Calculated properties

| formula | space group | case | functional | remark | result |
|---|---|---|---|---|---|
| RuCo₂Ni₂Al₅ | No. 99 | (110)-oriented surface, film thickness 4.1 Å | WC | - | electronic density of states near the Fermi level (within about 0.2 eV) 0.984 states/eV per atom; spin polarization ratio near the Fermi energy -22.80 %; maximum site-projected spin moment 0.655 μ_B |
| PtNi₃Cu₂Al₄ | No. 156 | (112̄0)-oriented surface, film thickness 8.0 Å | LDA | - | electronic density of states near the Fermi level (within about 0.2 eV) 0.514 states/eV per atom |
| CaAu₃Zn₃ | - | (0001) thin film, thickness ≈ 10 Å, indices referred to the ordered cell, Sr substituted for the outermost Ca | HSE03 | - | electronic density of states near the Fermi level (within about 0.2 eV) 0.320 states/eV per atom |
| Ti₃Mo₂ | No. 166 | (0001)-oriented surface, film thickness 18.3 Å | HSE12s | - | electronic density of states near the Fermi level (within about 0.2 eV) 0.880 states/eV per atom |
| TiAlN | No. 119 | (100)-oriented surface, film thickness 6.2 Å | LDA | - | electronic density of states near the Fermi level (within about 0.2 eV) 0.475 states/eV per atom |
| LaYZn2In2 | P-3m1 | (11-20) surface, 9.3 Å film | PBEsol | - | electronic density of states near the Fermi level (within about 0.2 eV) 0.811 states/eV per atom |
| Ge₆SiC | No. 160 | - | rev-vdW-DF2 | - | electronic density of states near the Fermi level (within about 0.2 eV) 0.064 states/eV per atom |
| MnCu₂Zn₆ | No. 12 | (010)-oriented surface, film thickness 7.6 Å | r2SCAN | not the ground state; doubtful | electronic density of states near the Fermi level (within about 0.2 eV) 0.383 states/eV per atom; spin polarization ratio near the Fermi energy -28.91 % |
| Fe₂Ir | No. 63 | (001)-oriented surface, film thickness 10.1 Å | r2SCAN | not the ground state | electronic density of states near the Fermi level (within about 0.2 eV) 1.107 states/eV per atom; spin polarization ratio near the Fermi energy -19.05 %; maximum site-projected spin moment 2.993 μ_B |
| NbMoS4 | Cm | sheet, 1 layer | rev-vdW-DF2 | - | electronic density of states near the Fermi level (within about 0.2 eV) 0.560 states/eV per atom |
| SrLaIr2Ga2 | P-3m1 | (11-20) surface, 4.3 Å film | vdW-DF-cx | doubtful | electronic density of states near the Fermi level (within about 0.2 eV) 0.580 states/eV per atom |
| SrPd₅Bi₂ | No. 71 | (001)-oriented surface, film thickness 5.7 Å | PBEsol | - | electronic density of states near the Fermi level (within about 0.2 eV) 0.876 states/eV per atom |
| Y₂Ni₃B₆ | No. 65 | (010)-oriented surface, film thickness 12.9 Å | LDA | - | electronic density of states near the Fermi level (within about 0.2 eV) 0.507 states/eV per atom |
| TaSn | No. 198 | (001)-oriented surface, film thickness 8.1 Å | optB88-vdW | - | electronic density of states near the Fermi level (within about 0.2 eV) 0.603 states/eV per atom |
| TaIr₂ | No. 65 | (010)-oriented surface, film thickness 18.0 Å | PBEsol | - | electronic density of states near the Fermi level (within about 0.2 eV) 0.565 states/eV per atom |
| Zr₃Pd₂Al | No. 123 | (101)-oriented surface, film thickness 11.7 Å | HSE06 | - | electronic density of states near the Fermi level (within about 0.2 eV) 0.592 states/eV per atom |
| LaAlSi₂ | No. 164 | (112̄0)-oriented surface, film thickness 10.4 Å | r2SCAN | - | electronic density of states near the Fermi level (within about 0.2 eV) 0.320 states/eV per atom |
| Au₂Cu₂SnSb | No. 107 | (100)-oriented surface, film thickness 8.3 Å | r2SCAN | doubtful | electronic density of states near the Fermi level (within about 0.2 eV) 0.338 states/eV per atom |
| La₆AlSb₂ | - | (101̄0) thin film, thickness ≈ 7 Å, indices referred to the ordered cell, Lu substituted for the outermost La | r2SCAN | doubtful | electronic density of states near the Fermi level (within about 0.2 eV) 1.404 states/eV per atom |
| BaMnN3 | - | (100) film, about 8 Å thick (on the ordered crystal's own axes) | HSE06 | - | electronic density of states near the Fermi level (within about 0.2 eV) 0.282 states/eV per atom |
| Ta4AuC2As | P-6m2 | (11-20) surface, 6.5 Å film | PBEsol | - | electronic density of states near the Fermi level (within about 0.2 eV) 0.616 states/eV per atom |
| Sc₆IrCo₅ | No. 65 | (010)-oriented surface, film thickness 6.6 Å | r2SCAN | - | electronic density of states near the Fermi level (within about 0.2 eV) 0.716 states/eV per atom; spin polarization ratio near the Fermi energy -31.44 %; maximum site-projected spin moment 1.473 μ_B |
| ZrPd₂Ag | No. 123 | - | v2-sregTM | - | electronic density of states near the Fermi level (within about 0.2 eV) 0.389 states/eV per atom; mean magnitude of the group velocity on the Fermi surface 5.201 10⁵ m/s |
| ScRh6Ga5 | Cmmm | (010) surface, 19.2 Å film | HISS | - | electronic density of states near the Fermi level (within about 0.2 eV) 0.222 states/eV per atom |